Simulation summary

Compound, Symmetry, Case, Functional, Remark, Result
double perovskite IrCaBa₂O₆, -, +0.8% uniaxial strain along [001], r2SCAN, not the ground state; doubtful, density of states within about 0.2 eV of the Fermi level 0.920 states/eV per atom
Ru3Ni, Pmmm, "+2% biaxial strain in the (001) plane, other dimensions held", LDA, -, density of states within about 0.2 eV of the Fermi level 1.252 states/eV per atom; mean Fermi velocity 3.681 10⁵ m/s
CdGeSe₃, -, freestanding sheet, r2SCAN, -, density of states within about 0.2 eV of the Fermi level 0.413 states/eV per atom
beta′-AgZn, Pm-3m, -0.5% uniaxial strain along [111], PBE+D3, -, density of states within about 0.2 eV of the Fermi level 0.249 states/eV per atom; mean Fermi velocity 14.07 10⁵ m/s
NiCoFe₂, P4/mmm, -1% biaxial strain in the (001) plane, LDA, -, density of states within about 0.2 eV of the Fermi level 1.379 states/eV per atom; spin polarisation near the Fermi level -76.73 %; largest spin moment on one atom 2.650 μB
YZn5, P6/mmm, -, PBEsol, -, density of states within about 0.2 eV of the Fermi level 0.316 states/eV per atom
Hg₂Ca₃, P4/mbm, +1.5% biaxial strain in the (110) plane, LDA, -, density of states within about 0.2 eV of the Fermi level 0.799 states/eV per atom
MnCo3PtNi3, P-4m2, -, PBEsol, -, density of states within about 0.2 eV of the Fermi level 1.487 states/eV per atom; spin polarisation near the Fermi level -19.80 %; largest spin moment on one atom 2.536 μB
NbCrS₄, P6̄m2, -2.4% biaxial strain in the (0001) plane, r²SCAN+rVV10, doubtful, "density of states within about 0.2 eV of the Fermi level 0.396 states/eV per atom; energy relative to the unstrained cell 17.07 meV/atom; mean in-plane stress, positive in tension -6.606 GPa"
Ru4Ir, Cm, "+3% uniaxial strain along [010], other dimensions held", PBEsol, -, "density of states within about 0.2 eV of the Fermi level 0.808 states/eV per atom; energy relative to the unstrained cell 21.85 meV/atom; uniaxial stress, positive in tension 16.85 GPa"
HfTi4N5, R-3m, "+2% biaxial strain in the (0001) plane, other dimensions held", PBEsol, -, "density of states within about 0.2 eV of the Fermi level 0.427 states/eV per atom; energy relative to the unstrained cell 15.29 meV/atom; mean in-plane stress, positive in tension 12.37 GPa"
Sn₂NiCo₂S₂, C2/m, -1% uniaxial strain along [001], PBE, -, "density of states within about 0.2 eV of the Fermi level 0.858 states/eV per atom; energy relative to the unstrained cell 0.615 meV/atom; uniaxial stress, positive in tension -1.256 GPa"
MoVC, I4̄m2, -, r²SCAN+rVV10, -, density of states within about 0.2 eV of the Fermi level 0.675 states/eV per atom
AuNb, P4/nmm, -, PW91, -, density of states within about 0.2 eV of the Fermi level 0.664 states/eV per atom
PtTe₂, P3̄m1, "+2% biaxial strain in the (10-10) plane, other dimensions held", r²SCAN+rVV10, -, density of states within about 0.2 eV of the Fermi level 0.393 states/eV per atom
VNbTi₂N₄, R3m, -, RPBE, -, density of states within about 0.2 eV of the Fermi level 0.501 states/eV per atom
ReTiSi, P6̄2m, +3% uniaxial strain along [0001], PBE, -, "density of states within about 0.2 eV of the Fermi level 0.269 states/eV per atom; energy relative to the unstrained cell 9.993 meV/atom; uniaxial stress, positive in tension 7.148 GPa"
PbSi3, R3m, -, WC, -, density of states within about 0.2 eV of the Fermi level 0.115 states/eV per atom
MoTaSTe₃, P3m1, -, rev-vdW-DF2, -, density of states within about 0.2 eV of the Fermi level 0.617 states/eV per atom
Ge5C, P3m1, -, PBEsol, doubtful, density of states within about 0.2 eV of the Fermi level 0.079 states/eV per atom
Si3Ge2Sn, P3m1, +2% uniaxial strain along [1-100], SCAN, -, density of states within about 0.2 eV of the Fermi level 0.046 states/eV per atom
TaHfSe₄, P2/m, -, PBE+D3(BJ), -, "density of states within about 0.2 eV of the Fermi level 0.354 states/eV per atom; Drude plasma energy (mean over directions) 3.606 eV; resistivity times mean free path, ρλ (mean over directions) 22.17 10⁻¹⁶ Ω m²"
Al₂CuNi, P4/mmm, +0.5% biaxial strain in the (100) plane, revPBE, -, density of states within about 0.2 eV of the Fermi level 0.222 states/eV per atom; mean Fermi velocity 9.225 10⁵ m/s
VCl₃, -, freestanding sheet, r2SCAN, -, density of states within about 0.2 eV of the Fermi level 0.584 states/eV per atom; spin polarisation near the Fermi level 100 %; largest spin moment on one atom 1.904 μB